## gas-phase dissociative electron attachment e⁻ + Nb(NtBu)(OH) → Nb(NtBu) + OH⁻
CCSD(T)//ωB97X-D3(BJ) results
remark: not checked against measurements; a ground state's spin is unsure
0 K thermochemical threshold energy: 3.11 eV